Calculations on Pu₂CdMgO₈ [Cmmm, #65] with DFT-r2SCAN yield an average Mg vibrational frequency ω_av of 267 1/cm, an average Cd vibrational frequency ω_av of 134 1/cm, an average Pu vibrational frequency ω_av of 159 1/cm and an average O vibrational frequency ω_av of 381 1/cm.
Calculations on V₃BaO₈ [P-1, #2] with r2SCAN+U yield an average Ba vibrational frequency ω_av of 70 1/cm, an average V vibrational frequency ω_av of 364 1/cm and an average O vibrational frequency ω_av of 426 1/cm.
With r2SCAN+rVV10, we obtain for AuCuRb₂Br₆ [I4/mmm, #139] an average Rb vibrational frequency ω_av of 48 1/cm, an average Cu vibrational frequency ω_av of 122 1/cm, an average Au vibrational frequency ω_av of 107 1/cm and an average Br vibrational frequency ω_av of 94 1/cm.
With DFT-r2SCAN, we obtain for TiZr₂Ba₃O₉ [P-3m1, #164] an average Ba vibrational frequency ω_av of 105 1/cm, an average Zr vibrational frequency ω_av of 229 1/cm, an average Ti vibrational frequency ω_av of 286 1/cm and an average O vibrational frequency ω_av of 366 1/cm.
Calculations on Li(NH3)I [Cmc21] with r2SCAN+rVV10 yield an average Li vibrational frequency ω_av of 311 1/cm, an average N vibrational frequency ω_av of 487 1/cm, an average H vibrational frequency ω_av of 1661 1/cm and an average I vibrational frequency ω_av of 57 1/cm.
Calculations on GaNa₃B₄O₉ [P2₁/m, #11] with DFT-r2SCAN yield an average Na vibrational frequency ω_av of 192 1/cm, an average Ga vibrational frequency ω_av of 255 1/cm, an average B vibrational frequency ω_av of 886 1/cm and an average O vibrational frequency ω_av of 552 1/cm.
With DFT-r2SCAN, we obtain for ZrRu₂Si [Fm-3m, #225] an average Ru vibrational frequency ω_av of 187 1/cm, an average Zr vibrational frequency ω_av of 218 1/cm and an average Si vibrational frequency ω_av of 259 1/cm.
With DFT-r2SCAN, we obtain for Na₂CN₂ [C2/m, #12] an average Na vibrational frequency ω_av of 189 1/cm, an average C vibrational frequency ω_av of 853 1/cm and an average N vibrational frequency ω_av of 533 1/cm.